First-principles data

* bare, unpassivated (0001) surface of the α polymorph of Al2O3, surface Al atom (bonded to 5 O; 0.6 Å below the adsorbate-free surface's top heavy atom) beside reacted Ta(NMe2)5 (split into C8H24N4Ta (on Al and O) and C2H6N (on Al)), surface coverage 0.73 nm⁻²: HSE06 ΔSCF on r2SCAN+rVV10 geometries (remark: its lab check passed, but had no case like this; other products may be lower) binding energy offset of the aluminum 2p3/2 photoemission peak from the substrate's own peak -0.47 eV
* clean AlN(10-10), surface Al atom (bonded to 3 N, and to F of the adsorbate; level with the adsorbate-free surface's top heavy atom; Al-N 1.81 to 1.90 Å, Al-adsorbate F 1.82 Å; one of 2 alike) beside intact adsorbed WF6, surface coverage 1.08 nm⁻²: HSE06 ΔSCF on r2SCAN+rVV10 geometries (remark: its lab check passed, but had no case like this; partly dissociated, with a bond stretched by over 18%; at best metastable, as a reacted form is lower) binding energy offset of the aluminum 2p3/2 photoemission peak from the substrate's own peak 0.92 eV
* clean NiAl(110), Al atom (bonded to 3 C, and to 2 Ni and Al of the surface) of intact adsorbed AlEt3, surface coverage 1.08 nm⁻²: RPBE ΔSCF on r2SCAN+rVV10 geometries (remark: its lab check passed, but had no case like this) binding energy offset of the aluminum 2p3/2 photoemission peak from the substrate's own peak -0.12 eV
* bare RuAl(110), surface Al atom (bonded to 6 Ru and 3 Al, and to Ti of the adsorbate; level with the adsorbate-free surface's top heavy atom) beside intact adsorbed Ti(NMe2)4, coverage 1.00 per nm²: RPBE ΔSCF on r2SCAN+rVV10 geometries (remark: its lab check passed, but had no case like this) binding energy offset of the aluminum 2p3/2 photoemission peak from the substrate's own peak 0.32 eV
* gaseous trihydrido(trimethylamine)aluminium (AlH3(NMe3)), Al atom (bonded to 3 H and N), molecule in isolation: RPBE ΔSCF on r2SCAN+rVV10 geometries (remark: its lab check passed, but lacked some of these elements) shift in Al 2p3/2 core ionisation energy relative to aluminum attached to 3 Cl in AlCl3 gas -3.94 eV
* SiO2(101) (α-cristobalite, single SiOH: 4.9 nm⁻²), Al atom (bonded to 3 O, and to O of the surface) of intact adsorbed Al(OMe)3, surface coverage 0.61 nm⁻²: r2SCAN ΔSCF on r2SCAN+rVV10 geometries (remark: not checked against measurements) core-level Al 2p3/2 binding-energy shift (relative to Al bonded to 3 O in gaseous Al(OMe)3) -0.58 eV, initial-state part of the Al 2p3/2 shift (relative to Al bonded to 3 O in gaseous Al(OMe)3) 0.14 eV, final-state (screening) part of the Al 2p3/2 shift (relative to Al bonded to 3 O in gaseous Al(OMe)3) -0.72 eV
* clean Cu(111) surface, Al atom (bonded to F and 2 C, and to 2 Cu of the surface) of intact adsorbed AlMe2F, surface coverage 1.14 nm⁻²: RPBE ΔSCF on r2SCAN+rVV10 geometries (remark: not checked against measurements) core-level Al 2p3/2 binding-energy shift (relative to Al bonded to F and 2 C in gaseous AlMe2F, after adding the adsorbate-free surface's work function) -3.18 eV
* Si(100)-p(2×2) (clean, buckled dimers), Al atom (bonded to 2 C and Cl, and to Si of the surface) of intact adsorbed AlMe2Cl, surface coverage 0.85 nm⁻²: r2SCAN ΔSCF on r2SCAN+rVV10 geometries (remark: not checked against measurements; partly dissociated, with a bond stretched by over 18%; at best metastable, as a reacted form is lower) shift in Al 2p3/2 binding energy from that of Al bonded to 2 C and Cl in gas-phase dimethylaluminum chloride (DMAC) -2.47 eV, initial-state part of the Al 2p3/2 shift (relative to Al bonded to 2 C and Cl in gaseous AlMe2Cl) -0.23 eV, final-state (screening) part of the Al 2p3/2 shift (relative to Al bonded to 2 C and Cl in gaseous AlMe2Cl) -2.24 eV
* fluorinated MgO(111), with 13.1 bridging F per nm², Al atom (bonded to 3 Cl, and to F of the surface) of intact adsorbed AlCl3, surface coverage 1.09 nm⁻²: r2SCAN ΔSCF on r2SCAN+rVV10 geometries (remark: not checked against measurements) shift in Al 2p3/2 core ionisation energy relative to aluminum attached to 3 Cl in AlCl3 gas -1.83 eV, initial-state contribution to the Al 2p3/2 core-level shift relative to Al bonded to 3 Cl in gas-phase AlCl3 -1.11 eV, core-hole screening part of the Al 2p3/2 CLS relative to Al coordinated to 3 Cl in an isolated AlCl3 molecule -0.72 eV